Calculated properties

interstitial hydrogen in amorphous indium gallium zinc oxide (In:Ga:Zn = 4:2:3), charge -1, as a hydroxyl whose O is bonded to In at 2.11 Å, In at 2.24 Å, with the next O 1.86 Å from H | r2SCAN (remark: a learned potential made the glass; this method's wavenumbers just missed their lab check) | harmonic O-H stretch wavenumber 3394 cm-1 | O-H bond length 0.983 Å | Bader charge of H 0.59 e
interstitial H in amorphous InGaZnO4 of low density (5.24 g/cm³), charge -1, as a hydroxyl whose O is bonded to In at 2.22 Å, In at 2.23 Å, In at 2.41 Å, with the next O 2.15 Å from H | r2SCAN (remark: a learned potential made the glass; this method's wavenumbers just missed their lab check) | harmonic O-H stretch wavenumber 3635 cm-1 | O-H bond length 0.972 Å | Bader charge of H 0.58 e
interstitial hydrogen in amorphous indium tin zinc oxide (In:Sn:Zn = 3:1:2), charge -1, as a hydroxyl whose O is bonded to In at 2.21 Å, In at 2.24 Å, In at 2.34 Å, with the next O 2.11 Å from H | r2SCAN (remark: a learned potential made the glass; this method's wavenumbers just missed their lab check) | harmonic O-H stretch wavenumber 3612 cm-1 | O-H bond length 0.971 Å | Bader charge of H 0.56 e
interstitial hydrogen in amorphous indium gallium zinc oxide (In:Ga:Zn = 10:1:1), charge +1, as a hydroxyl whose O is bonded to In at 2.10 Å, In at 2.20 Å, In at 2.27 Å, with the next O 1.43 Å from H | r2SCAN (remark: a learned potential made the glass; this method's wavenumbers just missed their lab check) | harmonic O-H stretch wavenumber 2320 cm-1 | O-H bond length 1.037 Å | Bader charge of H 0.64 e
H_i in a-In-Ga-O (In:Ga = 3:1), charge +1, as a hydroxyl whose O is bonded to Ga at 2.08 Å, In at 2.14 Å, Ga at 2.16 Å, with the next O 1.87 Å from H | r2SCAN (remark: a learned potential made the glass; this method's wavenumbers just missed their lab check) | harmonic O-H stretch wavenumber 3218 cm-1 | O-H bond length 0.992 Å | Bader charge of H 0.62 e
interstitial H in amorphous Ga-Zn oxide (Ga:Zn = 2:1), charge +1, as a hydroxyl whose O is bonded to Zn at 1.91 Å, Zn at 1.95 Å, Zn at 2.07 Å, with the next O 1.59 Å from H | r2SCAN (remark: a learned potential made the glass; this method's wavenumbers just missed their lab check) | harmonic O-H stretch wavenumber 2752 cm-1 | O-H bond length 1.017 Å | Bader charge of H 0.63 e
H_i in a-In-Zn-O (In:Zn = 1:2), charge +1, as a hydroxyl whose O is bonded to Zn at 2.04 Å, In at 2.16 Å, Zn at 2.20 Å, with the next O 1.98 Å from H | r2SCAN (remark: a learned potential made the glass; this method's wavenumbers just missed their lab check) | harmonic O-H stretch wavenumber 3564 cm-1 | O-H bond length 0.974 Å | Bader charge of H 0.57 e
interstitial H in amorphous Ga-Zn oxide (Ga:Zn = 1:1), charge -1, as a hydroxyl whose O is bonded to Ga at 1.86 Å, Zn at 2.16 Å, Zn at 2.20 Å, with the next O 1.48 Å from H | r2SCAN (remark: a learned potential made the glass; this method's wavenumbers just missed their lab check) | harmonic O-H stretch wavenumber 2208 cm-1 | O-H bond length 1.046 Å | Bader charge of H 0.63 e
interstitial hydrogen in amorphous indium gallium zinc oxide (In:Ga:Zn = 2:1:2), charge -1, as a hydroxyl whose O is bonded to Zn at 2.08 Å, In at 2.29 Å, with the next O 2.35 Å from H | r2SCAN (remark: a learned potential made the glass; this method's wavenumbers just missed their lab check) | harmonic O-H stretch wavenumber 3732 cm-1 | O-H bond length 0.967 Å | Bader charge of H 0.55 e
interstitial H in amorphous In-Ga-Sn-Zn oxide (In:Ga:Sn:Zn = 2:1:1:2), charge +1, as a hydroxyl whose O is bonded to Zn at 2.07 Å, In at 2.27 Å, In at 2.27 Å, with the next O 2.02 Å from H | r2SCAN (remark: a learned potential made the glass; this method's wavenumbers just missed their lab check) | harmonic O-H stretch wavenumber 3430 cm-1 | O-H bond length 0.983 Å | Bader charge of H 0.61 e
interstitial hydrogen in amorphous indium gallium zinc oxide (In:Ga:Zn = 3:2:1), charge +1, as a hydroxyl whose O is bonded to Ga at 1.86 Å, In at 2.19 Å, with the next O 1.76 Å from H | r2SCAN (remark: a learned potential made the glass; this method's wavenumbers just missed their lab check) | harmonic O-H stretch wavenumber 3155 cm-1 | O-H bond length 0.995 Å | Bader charge of H 0.64 e
H_i in a-In-Zn-O (In:Zn = 2:1), charge -1, as a hydroxyl whose O is bonded to In at 2.25 Å, In at 2.26 Å, In at 2.39 Å, with the next O 1.77 Å from H | r2SCAN (remark: a learned potential made the glass; this method's wavenumbers just missed their lab check) | harmonic O-H stretch wavenumber 3273 cm-1 | O-H bond length 0.988 Å | Bader charge of H 0.61 e
interstitial H in amorphous In-Ga oxide (In:Ga = 1:1), charge -1, as a hydroxyl whose O is bonded to Ga at 1.94 Å, In at 2.32 Å, In at 2.59 Å, with the next O 2.24 Å from H | r2SCAN (remark: a learned potential made the glass; this method's wavenumbers just missed their lab check) | harmonic O-H stretch wavenumber 3682 cm-1 | O-H bond length 0.970 Å | Bader charge of H 0.57 e
H_i in a-In-Zn-O (In:Zn = 1:1), charge +1, as a hydroxyl whose O is bonded to Zn at 1.90 Å, Zn at 2.03 Å, In at 2.35 Å, with the next O 1.71 Å from H | r2SCAN (remark: a learned potential made the glass; this method's wavenumbers just missed their lab check) | harmonic O-H stretch wavenumber 2983 cm-1 | O-H bond length 1.002 Å | Bader charge of H 0.63 e
H_i in a-In-Sn-O (In:Sn = 9:1), charge -1, as a hydroxyl whose O is bonded to In at 2.11 Å, In at 2.16 Å, with the next O 1.68 Å from H | r2SCAN (remark: a learned potential made the glass; this method's wavenumbers just missed their lab check) | harmonic O-H stretch wavenumber 3172 cm-1 | O-H bond length 0.990 Å | Bader charge of H 0.61 e
interstitial hydrogen in amorphous indium gallium zinc oxide (In:Ga:Zn = 5:1:6), charge -1, as a hydroxyl whose O is bonded to Zn at 1.99 Å, Zn at 1.99 Å, In at 2.49 Å, with the next O 2.31 Å from H | r2SCAN (remark: a learned potential made the glass; this method's wavenumbers just missed their lab check) | harmonic O-H stretch wavenumber 3632 cm-1 | O-H bond length 0.971 Å | Bader charge of H 0.56 e
interstitial hydrogen in amorphous indium gallium zinc oxide (In:Ga:Zn = 2:2:1), charge +1, as a hydroxyl whose O is bonded to In at 2.22 Å, In at 2.28 Å, In at 2.42 Å, with the next O 2.29 Å from H | r2SCAN (remark: a learned potential made the glass; this method's wavenumbers just missed their lab check) | harmonic O-H stretch wavenumber 3618 cm-1 | O-H bond length 0.973 Å | Bader charge of H 0.59 e
H_i in a-Ga-Zn-O (Ga:Zn = 1:5), charge +1, as a hydroxyl whose O is bonded to Zn at 1.98 Å, Zn at 1.98 Å, Zn at 2.04 Å, with the next O 2.11 Å from H | r2SCAN (remark: a learned potential made the glass; this method's wavenumbers just missed their lab check) | harmonic O-H stretch wavenumber 3708 cm-1 | O-H bond length 0.967 Å | Bader charge of H 0.60 e
interstitial hydrogen in amorphous indium gallium zinc oxide (In:Ga:Zn = 2:3:1), charge +1, as a hydroxyl whose O is bonded to Ga at 1.88 Å, In at 2.15 Å, with the next O 1.89 Å from H | r2SCAN (remark: a learned potential made the glass; this method's wavenumbers just missed their lab check) | harmonic O-H stretch wavenumber 3292 cm-1 | O-H bond length 0.988 Å | Bader charge of H 0.61 e
interstitial hydrogen in amorphous indium gallium zinc oxide (In:Ga:Zn = 1:3:6), charge -1, as a hydroxyl whose O is bonded to Zn at 1.94 Å, In at 2.19 Å, Ga at 2.32 Å, with the next O 1.68 Å from H | r2SCAN (remark: a learned potential made the glass; this method's wavenumbers just missed their lab check) | harmonic O-H stretch wavenumber 3217 cm-1 | O-H bond length 0.988 Å | Bader charge of H 0.62 e
interstitial H in amorphous In-Zn oxide (In:Zn = 1:3), charge -1, as a hydroxyl whose O is bonded to Zn at 1.97 Å, Zn at 1.99 Å, Zn at 2.02 Å, with the next O 1.49 Å from H | r2SCAN (remark: a learned potential made the glass; this method's wavenumbers just missed their lab check) | harmonic O-H stretch wavenumber 2727 cm-1 | O-H bond length 1.014 Å | Bader charge of H 0.62 e
H_i in a-In-Ga-O (In:Ga = 1:2), charge +1, as a hydroxyl whose O is bonded to Ga at 1.90 Å, Ga at 1.94 Å, with the next O 2.14 Å from H | r2SCAN (remark: a learned potential made the glass; this method's wavenumbers just missed their lab check) | harmonic O-H stretch wavenumber 3496 cm-1 | O-H bond length 0.979 Å | Bader charge of H 0.62 e
H_i in a-Sn-Zn-O (Sn:Zn = 1:2), charge +1, as a hydroxyl whose O is bonded to Zn at 2.05 Å, Zn at 2.06 Å, Sn at 2.60 Å, with the next O 2.14 Å from H | r2SCAN (remark: a learned potential made the glass; this method's wavenumbers just missed their lab check) | harmonic O-H stretch wavenumber 3563 cm-1 | O-H bond length 0.977 Å | Bader charge of H 0.60 e
interstitial hydrogen in amorphous indium gallium zinc oxide (In:Ga:Zn = 3:1:2), charge -1, as a hydroxyl whose O is bonded to Zn at 2.00 Å, In at 2.15 Å, In at 2.46 Å, with the next O 1.75 Å from H | r2SCAN (remark: a learned potential made the glass; this method's wavenumbers just missed their lab check) | harmonic O-H stretch wavenumber 3308 cm-1 | O-H bond length 0.983 Å | Bader charge of H 0.60 e
interstitial hydrogen in amorphous indium gallium zinc oxide (In:Ga:Zn = 1:4:1), charge -1, as a hydroxyl whose O is bonded to Ga at 1.92 Å, Ga at 2.04 Å, In at 2.55 Å, with the next O 1.68 Å from H | r2SCAN (remark: a learned potential made the glass; this method's wavenumbers just missed their lab check) | harmonic O-H stretch wavenumber 3161 cm-1 | O-H bond length 0.991 Å | Bader charge of H 0.62 e
interstitial hydrogen in amorphous indium gallium zinc oxide (In:Ga:Zn = 1:1:4), charge +1, as a hydroxyl whose O is bonded to Ga at 1.94 Å, Zn at 2.03 Å, with the next O 2.75 Å from H | r2SCAN (remark: a learned potential made the glass; this method's wavenumbers just missed their lab check) | harmonic O-H stretch wavenumber 3696 cm-1 | O-H bond length 0.968 Å | Bader charge of H 0.57 e
interstitial H in amorphous Ga-Zn oxide (Ga:Zn = 1:2), charge +1, as a hydroxyl whose O is bonded to Ga at 1.91 Å, Zn at 2.02 Å, with the next O 1.89 Å from H | r2SCAN (remark: a learned potential made the glass; this method's wavenumbers just missed their lab check) | harmonic O-H stretch wavenumber 3361 cm-1 | O-H bond length 0.984 Å | Bader charge of H 0.61 e
interstitial H in amorphous In-Ga-Zn oxide (In:Ga:Zn = 2:1:1), charge -1, as a hydroxyl whose O is bonded to Zn at 2.07 Å, Zn at 2.07 Å, In at 2.45 Å, with the next O 2.05 Å from H | r2SCAN (remark: a learned potential made the glass; this method's wavenumbers just missed their lab check) | harmonic O-H stretch wavenumber 3626 cm-1 | O-H bond length 0.971 Å | Bader charge of H 0.58 e
interstitial H in amorphous In-Ga-Zn oxide (In:Ga:Zn = 1:1:2), charge +1, as a hydroxyl whose O is bonded to Zn at 1.95 Å, In at 2.25 Å, with the next O 1.92 Å from H | r2SCAN (remark: a learned potential made the glass; this method's wavenumbers just missed their lab check) | harmonic O-H stretch wavenumber 3410 cm-1 | O-H bond length 0.982 Å | Bader charge of H 0.60 e
H_i in a-Ga-Zn-O (Ga:Zn = 5:1), charge -1, as a hydroxyl whose O is bonded to Ga at 2.02 Å, Ga at 2.04 Å, with the next O 2.47 Å from H | r2SCAN (remark: a learned potential made the glass; this method's wavenumbers just missed their lab check) | harmonic O-H stretch wavenumber 3724 cm-1 | O-H bond length 0.967 Å | Bader charge of H 0.56 e
H_i in a-In-Si-O (In:Si = 5:1), charge +1, as a hydroxyl whose O is bonded to In at 2.29 Å, In at 2.29 Å, In at 2.36 Å, with the next O 1.89 Å from H | r2SCAN (remark: a learned potential made the glass; this method's wavenumbers just missed their lab check) | harmonic O-H stretch wavenumber 3329 cm-1 | O-H bond length 0.985 Å | Bader charge of H 0.60 e
interstitial H in amorphous In-Ga-Zn oxide (In:Ga:Zn = 1:2:1), charge -1, as a hydroxyl whose O is bonded to Ga at 1.96 Å, Ga at 2.22 Å, In at 2.29 Å, with the next O 2.1 Å from H | r2SCAN (remark: a learned potential made the glass; this method's wavenumbers just missed their lab check) | harmonic O-H stretch wavenumber 3617 cm-1 | O-H bond length 0.972 Å | Bader charge of H 0.60 e